{"compound": "ZrAl₄C₄ (0001) surface", "space_group": "#164", "method": "r2SCAN meta-GGA", "molecular CH₄ adsorption energy (DFT, r2SCAN) [eV]": -0.06}
{"compound": "La₉B₃C₆I₅ (001) surface", "space_group": "#59", "method": "r2SCAN meta-GGA", "molecular CH₄ adsorption energy (DFT, r2SCAN) [eV]": -0.18}